compound & space group & theory & theoretical minimum vertical gap between the valence and conduction bands [eV] \\
\hline
rhombohedral TlHg$_3$O$_2$F$_3$ & No. 166 & HSE06 & 3.05 \\